At the transition-state theory with Eckart tunneling on PW6B95-D3(BJ)//ωB97X-D3(BJ) level, the protonolysis reaction SnCl2(g) + PH3(g) → Sn(PH2)Cl(g) + HCl(g) (remark: the same calculation in ωB97M-V missed its lab check on rates) shows a log10 rate constant (cm3 molecule-1 s-1, 100 °C, high-P limit) of -24.8, a log10 rate constant (cm3 molecule-1 s-1, 200 °C, high-P limit) of -22.3, a log10 rate constant (cm3 molecule-1 s-1, 300 °C, high-P limit) of -20.7 and a log10 rate constant (cm3 molecule-1 s-1, 400 °C, high-P limit) of -19.5.

According to transition-state theory with Eckart tunneling on CCSD(T)//ωB97X-D3(BJ), the protonolysis reaction GeCl4(g) + CH3C(O)OH(g) → GeCl3OC(CH3)(O)(g) + HCl(g) (remark: the same calculation in ωB97M-V missed its lab check on rates; its basis overbinds saddles with such heavy atoms, so the barrier is probably too low) has a log10 rate constant (cm3 molecule-1 s-1, 100 °C, high-P limit) of -24.4, a log10 rate constant (cm3 molecule-1 s-1, 200 °C, high-P limit) of -22.3, a log10 rate constant (cm3 molecule-1 s-1, 300 °C, high-P limit) of -20.9 and a log10 rate constant (cm3 molecule-1 s-1, 400 °C, high-P limit) of -20.0.